Simulation summary

HSE06 + SOC predicts that Si0.25Ge0.75/Si0.6875Ge0.3125 on Si0.75Ge0.25(001) has a barrier height for electrons going from the first layer to the second layer of -0.175 eV, a barrier height for holes going from the first layer to the second layer of 0.457 eV, a calculated E_g(first layer) of 0.728 eV and a calculated E_g(second layer) of 1.01 eV.
HSE06 + SOC predicts that an In₀.₇₅Al₀.₁₈₇₅Ga₀.₀₆₂₅As/Al₀.₈₇₅Ga₀.₁₂₅As₀.₀₆₂₅Sb₀.₉₃₇₅ heterostructure, (001) orientation, at the in-plane lattice constant of In₀.₈₇₅Al₀.₁₂₅As has a barrier height for electrons going from the first layer to the second layer of 1.05 eV, a barrier height for holes going from the first layer to the second layer of -0.378 eV, a calculated E_g(first layer) of 0.651 eV and a calculated E_g(second layer) of 1.32 eV.
HSE06 + SOC predicts that an In₀.₃₇₅Ga₀.₆₂₅As₀.₈₁₂₅Sb₀.₁₈₇₅/Al₀.₃₇₅Ga₀.₆₂₅As₀.₅Sb₀.₅ heterostructure, (001) orientation, at the in-plane lattice constant of InP has a barrier height for electrons going from the first layer to the second layer of 0.708 eV, a barrier height for holes going from the first layer to the second layer of -0.00959 eV, a calculated E_g(first layer) of 0.505 eV and a calculated E_g(second layer) of 1.20 eV.
HSE06 + SOC gives an InₓGa₁₋ₓAs (x = 0.5)/InₓAl₁₋ₓAs (x = 0.25) heterostructure, (001) orientation, at the in-plane lattice constant of In₀.₂₅Al₀.₇₅As a barrier height for electrons going from the first layer to the second layer of 0.732 eV, a barrier height for holes going from the first layer to the second layer of 0.470 eV, a calculated E_g(first layer) of 0.727 eV and a calculated E_g(second layer) of 1.93 eV.
When the interface of GaAs with AlAs is measured, the conduction band offset is 0.29 eV (AlAs's edge is the higher, 300 K) and the valence band offset is 0.46 eV (in size, photoemission). HSE06 + SOC predicts that a GaAs/AlAs heterostructure, (001) orientation, at the in-plane lattice constant of AlP has a barrier height for electrons going from the first layer to the second layer of -0.431 eV, a barrier height for holes going from the first layer to the second layer of 0.627 eV, a calculated E_g(first layer) of 1.47 eV and a calculated E_g(second layer) of 1.67 eV.
HSE06 + SOC predicts that In0.375Ga0.625Sb/In0.5625Ga0.4375Sb on In0.125Al0.875Sb(001) has a barrier height for electrons going from the first layer to the second layer of -0.00376 eV, a barrier height for holes going from the first layer to the second layer of -0.0535 eV, a calculated E_g(first layer) of 0.283 eV and a calculated E_g(second layer) of 0.226 eV.
a dielectric-dependent hybrid + SOC gives LaScO3/SrTiO3 on NdScO3(001) (remark: this method failed a lab check: barrier for electrons) a barrier height for electrons going from the first layer to the second layer of -2.52 eV.
HSE06 + SOC predicts that In0.5Ga0.5As0.9375Sb0.0625/Al0.0625Ga0.9375As0.5625Sb0.4375 on InP(001) has a barrier height for electrons going from the first layer to the second layer of 0.447 eV, a barrier height for holes going from the first layer to the second layer of -0.246 eV, a calculated E_g(first layer) of 0.562 eV and a calculated E_g(second layer) of 0.764 eV.
HSE06 + SOC predicts that a GaAs₁₋ₓSbₓ (x = 0.5)/InₓAl₁₋ₓAs (x = 0.5625) heterostructure, (001) orientation, at the in-plane lattice constant of InP has a barrier height for electrons going from the first layer to the second layer of -0.0621 eV, a barrier height for holes going from the first layer to the second layer of 0.614 eV, a calculated E_g(first layer) of 0.741 eV and a calculated E_g(second layer) of 1.29 eV.
HSE06 + SOC predicts that an In₀.₅₆₂₅Al₀.₀₆₂₅Ga₀.₃₇₅As/AlAs₁₋ₓSbₓ (x = 0.1875) heterostructure, (001) orientation, at the in-plane lattice constant of InP has a barrier height for electrons going from the first layer to the second layer of 0.625 eV, a barrier height for holes going from the first layer to the second layer of 0.175 eV, a calculated E_g(first layer) of 0.691 eV and a calculated E_g(second layer) of 1.49 eV.
HSE06 + SOC predicts that an InₓGa₁₋ₓAs (x = 0.5625)/Al₀.₆₂₅Ga₀.₃₇₅As₀.₄₃₇₅Sb₀.₅₆₂₅ heterostructure, (001) orientation, at the in-plane lattice constant of InP has a barrier height for electrons going from the first layer to the second layer of 1.08 eV, a barrier height for holes going from the first layer to the second layer of -0.197 eV, a calculated E_g(first layer) of 0.601 eV and a calculated E_g(second layer) of 1.49 eV.
HSE06 + SOC gives an InₓGa₁₋ₓAs (x = 0.3125)/In₀.₁₂₅Al₀.₃₁₂₅Ga₀.₅₆₂₅As heterostructure, (001) orientation, at the in-plane lattice constant of In₀.₂₅Ga₀.₇₅As a barrier height for electrons going from the first layer to the second layer of 0.446 eV, a barrier height for holes going from the first layer to the second layer of 0.161 eV, a calculated E_g(first layer) of 0.809 eV and a calculated E_g(second layer) of 1.42 eV.
HSE06 + SOC predicts that GaAs0.5Sb0.5/AlAs on In0.0625Ga0.9375As(001) has a barrier height for electrons going from the first layer to the second layer of -0.111 eV, a barrier height for holes going from the first layer to the second layer of 1.22 eV, a calculated E_g(first layer) of 0.861 eV and a calculated E_g(second layer) of 1.97 eV.
HSE06 + SOC gives an In₀.₁₂₅Ga₀.₈₇₅As₀.₈₁₂₅P₀.₁₈₇₅/InₓAl₁₋ₓP (x = 0.0625) heterostructure, (001) orientation, at the in-plane lattice constant of GaAs a barrier height for electrons going from the first layer to the second layer of -0.200 eV, a barrier height for holes going from the first layer to the second layer of 0.817 eV, a calculated E_g(first layer) of 1.30 eV and a calculated E_g(second layer) of 1.92 eV.
HSE06 + SOC predicts that an In₀.₂₅Ga₀.₇₅As₀.₃₁₂₅P₀.₆₈₇₅/AlP heterostructure, (001) orientation, at the in-plane lattice constant of GaAs has a barrier height for electrons going from the first layer to the second layer of -0.448 eV, a barrier height for holes going from the first layer to the second layer of 0.627 eV, a calculated E_g(first layer) of 1.71 eV and a calculated E_g(second layer) of 1.89 eV.
HSE06 + SOC gives a GaAs₁₋ₓSbₓ (x = 0.8125)/AlAs heterostructure, (110) orientation, at the in-plane lattice constant of In₀.₆₂₅Ga₀.₃₇₅As₀.₄₃₇₅P₀.₅₆₂₅ a barrier height for electrons going from the first layer to the second layer of 0.0770 eV, a barrier height for holes going from the first layer to the second layer of 1.31 eV, a calculated E_g(first layer) of 0.486 eV and a calculated E_g(second layer) of 1.88 eV.
HSE06 + SOC predicts that an In₀.₂₅Ga₀.₇₅As₀.₃₁₂₅P₀.₆₈₇₅/In₀.₃₇₅Ga₀.₆₂₅As₀.₂₅P₀.₇₅ heterostructure, (001) orientation, at the in-plane lattice constant of GaAs has a barrier height for electrons going from the first layer to the second layer of -0.0602 eV, a barrier height for holes going from the first layer to the second layer of 0.0500 eV, a calculated E_g(first layer) of 1.71 eV and a calculated E_g(second layer) of 1.70 eV.
HSE06 + SOC predicts that an In₀.₃₁₂₅Ga₀.₆₈₇₅As₀.₃₇₅Sb₀.₆₂₅/InₓAl₁₋ₓSb (x = 0.25) heterostructure, (001) orientation, at the in-plane lattice constant of InAs has a barrier height for electrons going from the first layer to the second layer of 0.833 eV, a barrier height for holes going from the first layer to the second layer of 0.0847 eV, a calculated E_g(first layer) of 0.308 eV and a calculated E_g(second layer) of 1.23 eV.
HSE06 + SOC gives an InₓGa₁₋ₓAs (x = 0.25)/In₀.₂₅Al₀.₆₈₇₅Ga₀.₀₆₂₅As heterostructure, (001) orientation, at the in-plane lattice constant of In₀.₂₅Ga₀.₇₅As a barrier height for electrons going from the first layer to the second layer of 0.669 eV, a barrier height for holes going from the first layer to the second layer of 0.373 eV, a calculated E_g(first layer) of 0.883 eV and a calculated E_g(second layer) of 1.92 eV.
HSE06 + SOC gives In0.1875Ga0.8125As0.6875Sb0.3125/In0.1875Al0.625Ga0.1875As0.6875Sb0.3125 on InP(001) a barrier height for electrons going from the first layer to the second layer of 0.637 eV, a barrier height for holes going from the first layer to the second layer of 0.251 eV, a calculated E_g(first layer) of 0.569 eV and a calculated E_g(second layer) of 1.46 eV.
HSE06 + SOC predicts that a HgₓZn₁₋ₓTe (x = 0.4375)/Cd₀.₈₇₅Mg₀.₁₂₅Se₀.₃₇₅Te₀.₆₂₅ heterostructure, (001) orientation, at the in-plane lattice constant of CdTe has a barrier height for electrons going from the first layer to the second layer of 0.142 eV, a barrier height for holes going from the first layer to the second layer of 0.488 eV, a calculated E_g(first layer) of 0.604 eV and a calculated E_g(second layer) of 1.23 eV.
HSE06 + SOC gives In0.1875Al0.125Ga0.6875As/Al0.25Ga0.75As0.625Sb0.375 on GaAs(001) a barrier height for electrons going from the first layer to the second layer of 0.368 eV, a barrier height for holes going from the first layer to the second layer of -0.417 eV, a calculated E_g(first layer) of 1.23 eV and a calculated E_g(second layer) of 1.18 eV.
HSE06 + SOC predicts that an AlₓGa₁₋ₓN (x = 0.1875)/AlₓGa₁₋ₓN (x = 0.8125) heterostructure, (0001) orientation, at the in-plane lattice constant of Al₀.₁₈₇₅Ga₀.₈₁₂₅N has a barrier height for electrons going from the first layer to the second layer of 0.815 eV, a calculated E_g(first layer) of 3.60 eV and a calculated E_g(second layer) of 4.77 eV.
HSE06 + SOC gives In0.5Al0.125Ga0.375As/In0.6875Al0.3125As0.1875P0.8125 on InP(001) a barrier height for electrons going from the first layer to the second layer of 0.511 eV, a barrier height for holes going from the first layer to the second layer of 0.361 eV, a calculated E_g(first layer) of 0.825 eV and a calculated E_g(second layer) of 1.70 eV.